MS-B86bl gives W2MoS6 (Cm, No. 8) (+1.2% biaxial strain in the (001) plane) a calculated smallest direct gap of 1.599 eV.